Simulation summary

- individual Au atom on an uncovered AlN(10-10) substrate: r²SCAN+rVV10 (remark: this method missed its lab check on barriers) surface migration energy by the hopping mechanism, easiest direction 0.558 eV, activation energy for adatom hopping in the second easiest direction 0.748 eV
- m-ZrO2(-111) surface hydroxylated with 4.5 bridge-bonded OH per nm², reaction O-H* + SiH(NMe2)3 → O-SiH(NMe2)2* + HNMe2 (first ligand exchange), 1.33 nm² surface cell: rev-vdW-DF2//r²SCAN+rVV10 (remark: not checked against measurements) energy change on going from the separated reactants to the separated products -0.50 eV, reaction energy at the most stable site found, from separated reactants to separated products -1.37 eV, ΔE_rxn from the separated reactants to the adsorbed products, prior to desorption -0.97 eV, desorption energy of the volatile product 0.47 eV
- gaseous SeMe(iPr), name: isopropyl(methyl)selenium: ωB97M-V//ωB97X-D3(BJ) weight of Se-centered 4p orbitals in the vertical-ionization hole orbital 92 %, weight of H-centered 1s orbitals in the vertical-ionization hole orbital 6 %, r_rms (ionized orbital, vertical ionization) 1.6 Å
- an isolated pair of neutral Ga and Ba atoms, lowest electronic state found, head-on collision, by centre-of-mass energy: scalar-relativistic MP2 (remark: not checked against measurements) r_min(E = 1000 eV) 0.660 Å, r_min(E = 3000 eV) 0.4676 Å
- clean (111) surface of platinum, tricarbonyl(trimethylenemethane)ruthenium adsorbed on a full inhibitor layer of (dimethylamino)trimethylsilane (bound by SiMe3(NMe2) → SiC5H14N* + ½ H2; 1.8 per nm²), 1.67 nm² supercell: r²SCAN+rVV10 (remark: it binds more strongly between the inhibitors) nearest-neighbour distance from the molecule's C to inhibitor H 2.65 Å, precursor Ru height relative to the top of the undisturbed layer (highest heavy atom) 1.6 Å, adsorbate net charge from Bader analysis -0.01 e
- amorphous SiO2 with 4.1 OH per nm², reaction O-H* + O-SiPh(OMe)2* → (O)2SiPh(OMe)* + MeOH (later ligand exchange; following O-H* + SiPh(OMe)3 → O-SiPh(OMe)2* + MeOH; the grafted Si is bonded to one O of the surface), 1.45 nm² cell: r²SCAN+rVV10 (remark: not checked against measurements; one patch of a glass that a learned potential made) reaction energy to separated products at the most favourable site found 0.79 eV
- Si(111), with one F on each top Si atom, etch step (*Si)2SiF2 + HF(g) → (*Si)SiF3 + *SiH (HF breaking the Si-Si back bond; once the site has reacted with 1 F2), 1.15 nm² cell: r²SCAN+rVV10 (remark: an adsorbed atom starts beneath the surface) ΔE_ZPE for the barrier measured from the adsorbed state -0.10 eV, zero-point energy correction to the transition-state energy, relative to the separated reactants -0.04 eV, ZPE correction to the adsorption energy before reaction 0.06 eV
- gas-phase dissociative ionization e⁻ + Mg(OH)(OiPr) → Mg(OH) + OiPr⁺ (rearranged) + 2 e⁻: PBE0-D3(BJ)//ωB97X-D3(BJ) (remark: not checked against measurements) thermochemical threshold at 0 K 9.48 eV
- clean (110) surface of tungsten, H2O adsorbed on a full inhibitor layer of hexafluoroacetylacetone (enol) (bound by Hhfac → C5HO2F6* + ½ H2; 2.0 per nm²), 1.48 nm² supercell: optB88-vdW//r²SCAN+rVV10 (remark: r2SCAN+rVV10 missed its lab check on layers' densities and losses) adsorption energy for molecular (undissociated) adsorption, negative if favourable -1.03 eV
- Ir in Fm-3m, under a constant hydrostatic tension of 2 GPa, in shear on (111) along [11-2], other stresses relaxed, stress and strain counted from the hydrostatic state: r2SCAN meta-GGA strain enthalpy ΔH at shear strain γ = 1.4% 1.8 meV per atom, strain enthalpy ΔH at shear strain γ = 3.5% 11.2 meV per atom, strain enthalpy ΔH at shear strain γ = 7% 43.2 meV per atom, strain enthalpy ΔH at shear strain γ = 10.5% 91.8 meV per atom
- gaseous GeCl(OH)2⁺, singlet, cation of: chlorodihydroxogermanium: ωB97X-D3(BJ) Hirshfeld partial charge on germanium 0.86 e, Hirshfeld partial charge on chlorine 0.11 e, net Hirshfeld charge per coordinated OH group 0.02 e
- magnesium at the coincidence-lattice interface between the (111) face of Cu and the (0001) face of Ru, 0.72 nm² of interface per solute atom, supercell with 13:12 surface cells, rotation angle 16.1°, in-plane strains in Ru of -2.7% and -2.7%: GGA-PBEsol (remark: the same calculation in r2SCAN missed its lab check; an idealized interface, with no sites tried inside the Ru; the conductor would break within itself first) ΔW_sep per solute atom (Rice-Wang), solute on the Cu fracture surface, negative for embrittlement -0.45 eV
- adsorption system of NbF5 on hydroxylated Al2O3(0001) (α phase), 15.3 bridging OH nm^-2, coverage 0.73 × 10¹⁴ cm⁻², molecular state: r²SCAN+rVV10 (remark: a bond of the surface opens) q_ads (Bader, net) -0.19 e, adsorbate-induced shift of the vacuum level 1.08 eV
- the aqueous cleavage of the Ge-O bond of Ge(OH)F2-OGe(OH)3 (a cluster model of GeO2) by OH⁻, 3 further explicit waters, etchant at 1 mol/L, associative path: PBE0-D3(BJ)/SMD//B3LYP-D4 (remark: this method missed its lab check) free energy of the pre-reaction complex with respect to the isolated reactants at 25 °C -44.1 kJ/mol, ΔG(INT1, adduct) at 25 °C relative to separated reactants -14.4 kJ/mol, free energy of intermediate 2 (an adduct) with respect to the isolated reactants at 25 °C -31.1 kJ/mol, Gibbs free energy of the third intermediate (adduct) relative to the separated reactants at 25 °C -97.7 kJ/mol, ΔG‡ of TS4 measured from the separated reactants (Ge–O bond-forming step, 25 °C) -55.3 kJ/mol, ΔG for forming the fourth intermediate, an adduct, from the isolated reactants at 25 °C -67.6 kJ/mol
- the gas-phase protolysis Co(tmeda)Cl2 + N2H4 → Co(NH2NH)(tmeda)Cl + HCl, tmeda: tetramethylethylenediamine: PW6B95-D3(BJ)//ωB97X-D3(BJ) (remark: the same calculation in ωB97M-V missed its lab check on transition metals' reaction enthalpies) enthalpy of reaction at 298 K 125.7 kJ/mol
- NH2/NH-terminated amorphous Si3N4 (4.3 NH2/nm², 4.3 NH/nm²), reaction Ta(NtBu)(NMe2)3 → TaC10H27N4* (in which the surface's N-Si bond parts; Ta(NtBu)(NMe2)3 = (tert-butylimido)tris(dimethylamido)tantalum), 1.16 nm² supercell: rev-vdW-DF2//r²SCAN+rVV10 (remark: not checked against measurements; its edge-sharing tetrahedra may be unusually reactive; one patch of a glass that a learned potential made; other bonds change too; the slab has a lower form) energy of the adsorbed products relative to the separated reactants -1.40 eV
- orthorhombic BaCu2P4 in #70, r²SCAN geometry, a < b < c setting: LAK average Fermi velocity 3.85 ×10⁵ m/s
- the third transition state in the aqueous cleavage of the Si-N bond of Si(OSiH3)3-NHSiH3 (a cluster model of silicon oxynitride) by water (helped by H3PO4), 3 further explicit waters, etchant at 1 mol/L, associative path; at this point: Si-N breaks: B3LYP-D4/C-PCM Si–N distance to the leaving group 2.473 Å, magnitude of the imaginary frequency ν‡ 135 cm^-1
- glassy InGaZnO4, O atom (neighbours Ga at 1.85 Å (which has 4 O), Ga at 1.86 Å (4 O), Zn at 2.00 Å (4 O); 2.83 Å from the defect) at an O vacancy (charge +2; the missing O was bonded to 1 In and 2 Ga; nearest metals In at 2.1 Å, Ga at 2.6 Å, Ga at 2.7 Å, Ga at 2.8 Å and Zn at 3.0 Å), broadening of 1 eV, energy axis shifted so the ZnO peak matches experiment: LAK with a full core hole on r²SCAN geometries (remark: not checked against measurements; a learned potential made the glass; includes a lasting rearrangement of the glass) O K-edge absorption cross section at the 1st of 3 peaks 1.11 Mb, O K-edge XANES peak height (absolute cross section, 2nd of 3 peaks) 0.53 Mb, O K-edge XANES peak cross-section (peak 3 of 3) 0.36 Mb
- Al2O3/SiO2 on Si(001), Al atom (bonded to 4 O at 1.69 to 1.81 Å; 1.0 Å into the amorphous SiO2 from the SiO2/Al2O3 interface nearest the channel's lower face) in a stack: PBEsol ΔSCF on HSE06 geometries (remark: atoms' shifts narrowly missed their lab check; one small model of the interface; the frozen core made Al's shifts 12% off in test molecules; includes this model's interface dipole) Al 2p CLS vs. mean BE inside a-Al2O3 -0.74 eV, initial-state Al 2p core-level shift with respect to the average line position inside the a-Al2O3 -0.75 eV, final-state term of ΔE_B(Al 2p) relative to the mean line inside the a-Al2O3 0.01 eV
- ferroelectric LiTaO3 in R3c, interstitial Ar, in the growth that favours it most, with chemical potentials relative to the elements of 0 eV for Ar: r²SCAN with HSE06 band edges (remark: a lower state may be missing; the guest may have taken a host atom's site; not checked against measurements) formation energy (charge +3, Fermi level at VBM) 0.04 eV, formation energy (charge +2, Fermi level at VBM) 1.46 eV, formation energy (charge 0, Fermi level at VBM) 4.83 eV, formation energy ΔE_f with the Fermi level at the center of the bandgap 4.83 eV
- product complex of the vapor-phase ligand redistribution Si(OCH3)4 + AlH3 → SiH(OCH3)3 + AlH2(CH3O), spin multiplicity 1: ωB97X-D3(BJ) length of the Si–O bond that is cleaved in the reaction 1.90 Å, Mayer bond index of the Si-O bond that the reaction cleaves 0.60, length of the Al–H bond that is cleaved in the reaction 3.71 Å, Mayer bond index of the Al-H bond that the reaction cleaves 0.00, Si–H separation for the bond created by the reaction 1.49 Å, Mayer bond index of the Si-H bond that the reaction creates 0.98
- subsurface interstitial O under the Al-terminated θ-CuAl2(001) surface, the most weakly bound atom of an adsorbed layer of 9.6 O atoms/nm² (7 per cell), with the others left on the surface, most stable site up to 2.15 Å deep: rev-vdW-DF2 (remark: the layer reconstructs the surface, and other reconstructions may be lower; a host atom moved far off its site) maximum displacement of a substrate atom due to all O atoms in the supercell 1.70 Å, substrate distortion energy E_dist per cell from all oxygen atoms combined 3.43 eV
- slab model of the monoclinic Hf0.5Zr0.5O2 (110) surface (P21/c, free-standing, 8 cation layers), hafnium planes alternating with zirconium planes, each surface carrying 1 NH in place of 1 O per 38 Å² cell: r²SCAN on r²SCAN+rVV10 geometries (remark: not checked against measurements) γ_surf (mean of both faces, relative to the crystal and free NH3 and H2O at 0 K) 2.08 J/m^2, energy measured from bulk monoclinic (P21/c) and reservoirs of free NH3 and H2O at 0 K 620.8 meV per cation, E(parent bulk) − E(monoclinic P21/c bulk) 0.3 meV per cation, substitution energy relative to the clean slab, per O replaced by NH, with NH3 as reactant and H2O as by-product (negative if exothermic) 1.208 eV